When rhombohedral CoIn2NiSn2 (R3m) is calculated with BEEF-vdW, the mean density of states in a window of roughly ±0.2 eV centred on EF is 0.644 states/eV per atom.
When NbV4Co (F-43m) is calculated with PET-OMat-S (machine-learned potential) (remark: without LO-TO splitting), the highest-frequency Γ mode without LO–TO splitting is 394 cm-1.